Q: What does HSE06 hybrid DFT give for Al4CuMo (I4/mmm)?
A: The DOS within ~0.4 eV of EF is 0.143 states/eV per atom.

Task: estimate the r2SCAN+SOC result for PdCu5 (Cmmm).
Answer: DOS within ~0.4 eV of EF 0.301 states/eV per atom

Task: estimate the DFT (PBEsol) result for a palladium atom occupying a platinum lattice site (Pd_{Pt}) (4-fold site) in AlGa2Pt4Y (R-3m) (substituted fraction x = 1/16).
Answer: DOS within ~0.4 eV of EF 0.308 states/eV per atom

Task: estimate the r2SCAN meta-GGA result for a manganese atom occupying a titanium lattice site (Mn_{Ti}) in IrTiSi (P31m) (substituted fraction x = 1/9).
Answer: DOS within ~0.4 eV of EF 0.566 states/eV per atom, degree of spin polarisation around EF -1.25 %, net spin magnetization integrated over the cell 3.404 Bohr magnetons and maximum atom-resolved spin moment 3.839 Bohr magnetons

Q: What does DFT (PBEsol) give for a bismuth atom occupying a silicon lattice site (Bi_{Si}) (next to 2 Co and 2 Ni) in NiCo3Si8 (P4/mmm) (substituted fraction x = 1/32)?
A: The DOS within ~0.4 eV of EF is 0.275 states/eV per atom.

Q: What does DFT (PBEsol) give for YCr4Cu3O12 (Im-3)?
A: The DOS within ~0.4 eV of EF is 0.439 states/eV per atom, the degree of spin polarisation around EF is 66.28 % and the maximum atom-resolved spin moment is 1.733 Bohr magnetons.

Task: estimate the HSE12s result for lanthanum cuprate (Cmce).
Answer: DOS within ~0.4 eV of EF 0.108 states/eV per atom

Task: estimate the DFT (PBEsol) result for Zn substituting for Al in In2AlSb3 (P1) (1 in 6).
Answer: DOS within ~0.4 eV of EF 0.396 states/eV per atom

Q: What does DFT (PBEsol) give for a neutral rhodium vacancy (V_{Rh}) (next to 12 Rh) in GaRh7 (Fm-3m) (simulation box of 32 atoms)?
A: The DOS within ~0.4 eV of EF is 1.069 states/eV per atom.

Q: What does DFT-LDA give for tantalum disilicide (P3112) (remark: doubtful: the average over energy may be far from the value at the Fermi level itself, and can even change the other way)?
A: The DOS within ~0.4 eV of EF is 0.303 states/eV per atom.

Q: What does DFT-LDA give for Cd5Mg3Si4 (P-43m)?
A: The DOS within ~0.4 eV of EF is 0.158 states/eV per atom and the formation energy referenced to the Fm-3m phases of Mg2Si and Cd2Si is -30.82 meV atom⁻¹.

Q: What does HSE06 hybrid DFT give for Sn3Pd2Ni6Sb (Pmm2)?
A: The DOS within ~0.4 eV of EF is 0.432 states/eV per atom.